{"compound": "amorphous In-Ga-Zn oxide (In:Ga:Zn = 2:1:1)", "system": "O atom (bonded to 3 In and 1 Ga; 2.93 Å from the defect) at interstitial H (charge -1; as H on metal; nearest metals In at 1.8 Å, In at 2.1 Å, In at 2.8 Å, Ga at 3.1 Å and In at 3.2 Å)", "method": "LAK on r2SCAN geometries", "remark": "such values missed their lab check; a learned potential made the glass; usually not the lowest form at this charge", "quadrupole coupling C_Q of ¹⁷O [MHz]": -1.93}
{"compound": "GaAlAs2 (P-4m2) doped with beryllium to 6.8×10²⁰ cm⁻³ (6.25% of the gallium sites)", "system": "ordered alloy, periodically repeated neutral dopants, lattice constants fixed at the undoped r2SCAN values, no SOC", "method": "LAK on r2SCAN geometries", "remark": "not checked against measurements", "energy of the conduction valley at Γ relative to the band edge (undoped host) [eV]": 0.143, "change on doping in the energy of the conduction valley at Γ relative to the band edge [eV]": 0.003, "energy of the conduction valley at 0.94 of the way from Γ to M relative to the band edge (undoped host) [eV]": 0.248, "change on doping in the energy of the conduction valley at 0.94 of the way from Γ to M relative to the band edge [eV]": -0.003}
{"compound": "amorphous In-Ga-Zn oxide (In:Ga:Zn = 1:4:1)", "system": "Ga atom (bonded to 5 O; 3.25 Å from the defect) at interstitial H (charge -1; as H on metal; nearest metals Ga at 1.6 Å, Ga at 1.8 Å, Zn at 2.8 Å, Ga at 3.1 Å and In at 3.2 Å)", "method": "LAK on r2SCAN geometries", "remark": "such values missed their lab check; a learned potential made the glass; usually not the lowest form at this charge", "quadrupole coupling C_Q of ⁷¹Ga [MHz]": 17.4}
{"compound": "an O vacancy near the interface of amorphous SiO2 on β-Ga2O3(010)", "system": "3.1 Å into the amorphous SiO2 from interface 1, at a site bonded to 2 Si, Fermi level at the VBM of β-Ga2O3, against O2 molecules", "method": "HSE06", "remark": "one site in one model; a nearby site is lower; a lower state of another sort isn't counted; not checked against measurements", "formation energy (charge +2) [eV]": 0.82, "formation energy (charge +1) [eV]": 3.92}
{"compound": "In2O3 (amorphous)", "system": "O atom (neighbours In at 2.21 Å (which has 6 O), In at 2.28 Å (6 O), In at 2.30 Å (5 O), In at 2.32 Å (4 O); 2.46 Å from the defect) at an O vacancy with one H 3.3 Å away (charge 0; as H on metal; the missing O was bonded to 3 In; the metals nearest to the vacant site are In at 1.6 Å, In at 2.1 Å, In at 2.4 Å, In at 3.1 Å and In at 3.8 Å)", "method": "HSE06 on r2SCAN geometries", "remark": "not checked against measurements; a learned potential made the glass; this form is never the stable one in HSE06", "isotropic ¹⁷O hyperfine coupling [MHz]": -42.3, "principal ¹⁷O hyperfine value (smallest in size) [MHz]": -31.0, "principal ¹⁷O hyperfine value (middle in size) [MHz]": -31.5, "principal ¹⁷O hyperfine value (largest in size) [MHz]": -64.5}
{"compound": "an adatom of Cl on free-standing monolayer WSe2 (2H) under 2% biaxial compression", "method": "rev-vdW-DF2", "remark": "its spin or shape changed in this method; not checked against measurements", "binding energy of the free neutral atom to the sheet (positive if bound) [eV]": 1.19}
{"compound": "MgCp2 adsorbed on bare cubic TaN(100), distorted", "system": "molecular adsorption, coverage 0.65 nm⁻²", "method": "r2SCAN+rVV10", "remark": "partly dissociated, with a bond stretched by over 18%; the thin slab distorts; the surface is metastable, as it has a lower form", "net Bader charge on the adsorbate [e]": -0.71, "work function change on adsorption [eV]": -0.23}
{"compound": "reaction [Pt(C3H4N2)(H2O)3]²⁺ ⇌ [Pt(C3H4N2)(OH)(H2O)2]⁺ + H⁺ in aqueous solution", "system": "ligand, in any protonation state: pyrazole", "method": "ωB97M-V/SMD//B3LYP-D4 with 12 explicit outer waters", "remark": "this method missed its lab check; the method's mean absolute error on like measurements is 1.6 log units", "pKa at 25 °C": 4.7, "standard Gibbs energy of reaction at 25 °C [kJ/mol]": 26.7}
{"compound": "baddeleyite (ZrO2)", "system": "Sc_{Zr}-C_{O} complex, charge +1, spin 1, on the O site with 3 Zr at a mean 2.09 Å, about C1 symmetry, nucleus: Zr with 6 O at 2.10 to 2.23 Å and 1 C at 2.37 Å, 2.37 Å from the atom with the most spin", "method": "HSE06", "remark": "the isotropic part is numerically unsure by about 3 MHz; the isotropic part lacks core polarization", "principal ⁹¹Zr hyperfine value (smallest in size) [MHz]": -29.1, "principal ⁹¹Zr hyperfine value (middle in size) [MHz]": -30.6, "principal ⁹¹Zr hyperfine value (largest in size) [MHz]": -47.9}
{"compound": "amorphous Al2O3 between Mo(110) electrodes with 6.2 more O per nm²", "system": "O atom (bonded to 2 Al at 1.72 to 1.86 Å and 1 La at 2.29 Å; bonded to the added La; 3.5 Å into the amorphous Al2O3 from the electrode's outer plane) at La on Al's site (2.4 Å into the amorphous Al2O3 from the electrode's outer plane) in a stack", "method": "LAK ΔSCF on r2SCAN geometries", "remark": "atoms' shifts narrowly missed their lab check; one small model of the interface; the stack has a lower, rebuilt form; the shift's zero is unsure by a few tenths of an eV", "core-level O 1s binding-energy shift (relative to the mean line 3 to 5.5 Å from the metal in the amorphous Al2O3 without the defect) [eV]": -1.25}
{"compound": "wurtzite AlN", "space_group": "P63mc, No. 186", "system": "H_{i}-Ti_{Al} complex, charge -2, spin 1, about Cs symmetry, nucleus: Al with 4 N at 1.85 to 1.90 Å, 3.13 Å from the atom with the most spin", "method": "HSE06", "quadrupole coupling eQVzz/h of ²⁷Al [MHz]": -3.46, "field-gradient asymmetry η": 0.04, "net spin on the atom (in its Voronoi cell) [electrons]": 0.007, "net s spin on the atom (in its PAW sphere) [electrons]": 0.002, "net p spin on the atom (in its PAW sphere) [electrons]": 0.001, "net d spin on the atom (in its PAW sphere) [electrons]": 0.002}
{"compound": "SiHBr* → SiBr* + H* elementary reaction on Si-terminated ZrSi2 ((021) facet, axes c < a < b)", "method": "harmonic transition-state theory on optB88-vdW//rev-vdW-DF2", "remark": "the same calculation in rev-vdW-DF2 missed its lab check on barriers", "log10 of the forward rate constant in s⁻¹ (200 °C)": 9.9, "log10 of the forward rate constant in s⁻¹ (300 °C)": 10.4, "log10 of the forward rate constant in s⁻¹ (400 °C)": 10.8, "log10 of the backward rate constant in s⁻¹ (300 °C, per site at unit coverages)": 5.6}
{"compound": "diamond-cubic Ge", "space_group": "Fd-3m, No. 227", "system": "O_{i}-As_{Ge} complex, at the measured lattice, charge +1, C1 symmetry, atom: the defect's O, with 2 Ge as neighbours", "method": "r2SCAN", "single-atom (Einstein) wavenumber (stiffest axis, with all other atoms held) [cm-1]": 811, "single-atom (Einstein) wavenumber (middle axis, with all other atoms held) [cm-1]": 351, "single-atom (Einstein) wavenumber (softest axis, with all other atoms held) [cm-1]": 108}
{"compound": "amorphous multicomponent oxide with In, Ga and Zn cations in a mole ratio of 1:2:1", "system": "Ga atom (bonded to 4 O; to 5 O without the defect; 2.38 Å from the defect) at interstitial H (charge +1; as a hydroxyl; nearest metals Zn at 2.4 Å, Ga at 2.4 Å, In at 2.6 Å, In at 2.6 Å and In at 2.7 Å)", "method": "LAK on r2SCAN geometries", "remark": "such values missed their lab check; a learned potential made the glass", "quadrupole coupling C_Q of ⁷¹Ga [MHz]": 16.3}
{"compound": "HfC", "space_group": "Fm-3m", "system": "Mn migration by the vacancy mechanism, on Hf's site, paired with a vacancy of Hf", "method": "PBEsol on r2SCAN geometries", "remark": "not checked against measurements; a lower path may be missing; activation energies built on it missed their lab check", "migration barrier (in all three dimensions) [eV]": 4.81, "top of the highest hop in which the guest moves (above the lowest guest-vacancy pair) [eV]": 4.45}
{"compound": "a single C adatom on Ir(110)", "method": "PBEsol", "distance to the nearest Ir atom (at the easiest hop's saddle) [Å]": 1.97, "height above the clean surface's outermost atom (at the easiest hop's saddle) [Å]": 0.65, "Bader charge (at the easiest hop's saddle) [e]": -0.52, "magnitude of its Hirshfeld spin moment (at the easiest hop's saddle) [μB]": 0.00}